SiOCH model surface of methylated a-SiO<sub>2</sub> (2.8 Si-CH<sub>3</sub>/nm², 1.4 OH/nm²), reaction O-H* + Ru(acac)3 → O-Ru(acac)2* + Hacac (Ru(acac)3 = tris(acetylacetonato)ruthenium) at a full inhibitor layer of acetic acid (bound by AcOH + OH* → C2H3O2* + H2O; 0.7 per nm²), 10 Pa gas pressure, 1.45 nm² cell by transition-state theory on rev-vdW-DF2//r2SCAN+rVV10 (remark: not checked against measurements; one patch of a glass that a learned potential made; the slab may have a lower form; with estimated vibrations) -> 250 °C desorption rate constant of the gaseous product, as log10(k/s⁻¹) 8.4
amorphous HfO<sub>2</sub> with 6.7 OH/nm², reaction O-H* + InCp → O-In* + CpH (InCp = (cyclopentadienyl)indium) at a full inhibitor layer of (dimethylamino)trimethylsilane (bound by SiMe3(NMe2) + H* → SiC3H9* + C2H7N; 2.5 per nm²), 10 Pa gas pressure, 1.19 nm² cell by transition-state theory on r2SCAN+rVV10 (remark: not checked against measurements; one patch of a glass that a learned potential made; with estimated vibrations) -> 250 °C desorption rate constant of the gaseous product, as log10(k/s⁻¹) 12.1, log10 γ (γ = reaction probability per collision) at 250 °C -8.8